formula & space group & case & theory & remark & ionization energy [eV] \\
\hline
potassium cadmium tin sulfide K$_{2}$CdSnS$_{4}$ & No. 82 & (1 0 0) facet, 14.5-Å-thick slab & DFT (LDA) & - & 5.6 \\
In2AlAs3 & Cmc21 & (110) surface, 8.2 Å film & optB88-vdW & - & 5.4 \\
CsScS2 & R3m & (11-20) surface, 5.7 Å film & MGGAC & - & 4.2 \\
Sc$_{2}$Sb$_{2}$Se$_{3}$Te$_{3}$ & No. 8 & free-standing 2D crystal, 2 layers thick & rev-vdW-DF2 & doubtful & 4.3 \\
KZnSb & P63/mmc & (11-20) surface, 6.7 Å film & DFT-PBEsol & - & 3.9 \\
SnGe$_{2}$Si$_{2}$(1 1 0) & No. 12 & slab thickness 8.0 Å, H-passivated & DFT-r2SCAN & - & 5.0 \\
hafnium tin selenide HfSn$_{2}$Se$_{6}$ & No. 148 & free-standing 2D crystal, 2 layers thick & HSE06+D3 & - & 6.7 \\
lanthanum vanadium oxide LaVO$_{4}$ & No. 88 & (0 0 1) facet, 11.9-Å-thick slab & DFT (LDA) & - & 7.0 \\
BiSO$_{3}$F(0 1 0) & No. 11 & 14.2-Å-thick slab & HSE12+SOC & - & 7.4 \\
lead oxide Pb$_{2}$O$_{3}$ & No. 62 & (0 0 1) facet, 5.9-Å-thick slab & DFT-PBEsol & - & 5.4 \\
ScInS3 & P21/m & sheet, 2 layers & HSE06+D3 & - & 7.1 \\
PbFAt & No. 129 & free-standing 2D crystal, 1L & MGGAC & - & 6.5 \\
lead tin telluride PbSnTe$_{2}$ & No. 38 & free-standing 2D crystal, 1L & r2SCAN+rVV10 & doubtful & 4.2 \\
Cs2TlCl5 & I4mm & (100) surface, 19.3 Å film & DFT (LDA) & - & 7.1 \\
GaAlN2 & Pna21 & (010) surface, 15.7 Å film & DFT-r2SCAN & - & 6.1 \\
Ga$_{2}$GeTe(1 1 0) & No. 122 & 16.8-Å-thick slab & r2SCAN+rVV10 & - & 4.8 \\
Sr4O3F2 & C2/m & (010) surface, 5.4 Å film & DFT-HSE06 & - & 3.9 \\
InSb2Se & P-1 & (010) surface, 14.0 Å film & TASK & - & 4.8 \\
cesium thallium antimonide Cs$_{2}$TlSb & No. 44 & (1 0 0) facet, 9.2-Å-thick slab & DFT-HSE06 & - & 2.1 \\
calcium vanadium nitride Ca$_{3}$VN$_{3}$ & No. 63 & (0 0 1) facet, 5.0-Å-thick slab & DFT (LDA) & - & 2.6 \\
SrCa4O5 & C2/m & (010) surface, 5.1 Å film & DFT (LDA) & - & 2.9 \\
AlGaAsSb(1 0 0) & No. 25 & 6.3-Å-thick slab & DFT-r2SCAN & - & 4.9 \\
RbAuS2 & P4/mbm & (101) surface, 14.5 Å film & HSE12s & - & 4.8 \\
SnGeSeTe(0 1 0) & No. 160 & 10.4-Å-thick slab & DFT (LDA) & - & 4.7 \\